DFT results

* RuB2 in Pmmn, Mn substituting for Ru, 1 in 8: DFT (r2SCAN) electronic DOS in a window of about ±0.4 eV centered on the Fermi energy 0.210 states/eV per atom
* TaW2N3 in R32: DFT (r2SCAN) (remark: doubtful: it includes the strain energy of another functional's geometry) formation energy -0.58 eV atom⁻¹